Calculated properties

Within PBEsol on HSE06 geometries, Rh incorporated on the Ga sublattice in α-GaN (charge -1, spin 3/2, about C3v symmetry, nucleus: Ga with 4 N at 1.90 to 1.97 Å, 3.19 Å from the atom with the most spin, mean of 3 alike) (remark: the isotropic part lacks core polarization) is found to have an A$_{iso}$(⁶⁹Ga) of 7.19 MHz and a dipolar hyperfine coupling T(⁶⁹Ga) (A∥ = A$_{iso}$ + 2T) of -0.84 MHz.
Within r2SCAN on HSE06 geometries, the Fe–C complex (Fe$_{\mathrm{Ga}}$–C$_{\mathrm{O}}$) in beta-Ga$_{2}$O$_{3}$ (C2/m) (charge +3, spin 2, on the Ga site with 6 O at a mean 2.00 Å and the O site with 3 Ga at a mean 1.87 Å, about Cs symmetry, nucleus: Ga with 5 O at 1.88 to 2.03 Å, 3.52 Å from the atom with the most spin, mean of 2 alike) (remark: the isotropic part lacks core polarization; in a test radical the isotropic part was over 25% off the all-electron value) is found to have an A$_{iso}$(⁶⁹Ga) of 10.1 MHz and a dipolar hyperfine coupling T(⁶⁹Ga) (A∥ = A$_{iso}$ + 2T) of 0.73 MHz.